compound & space group & theory & result \\
\hline
Ag$_{2}$PbS$_{2}$ & P$\bar{3}$m1, #164 & HSE06 & net spin moment 0.0 μB per atom \\
TlPbF$_{3}$ & Pna2$_{1}$, #33 & r²SCAN+rVV10 & formation energy -2.3 eV/atom \\
Ba$_{3}$Ca$_{3}$InBi$_{2}$ & P$\bar{6}$2m, #189 & GGA-PBE & volume 39 A^3/atom \\
AuCu3-type LaPb$_{3}$ & - & BEEF-vdW & net spin moment 0.0 μB per atom \\
TlIrS$_{2}$ & R$\bar{3}$m, #166 & r²SCAN+rVV10 & formation energy -0.4 eV/atom \\
LiLa$_{2}$TaO$_{6}$ & R$\bar{3}$, #148 & r²SCAN & volume 13 A^3/atom \\
CaPd$_{2}$P$_{2}$ & I4/mmm, #139 & r²SCAN & K$_{0}$ 122 GPa \\
Fe$_{4}$NiAl$_{8}$ & I4mm, #107 & r²SCAN & net spin moment 0.0 μB per atom \\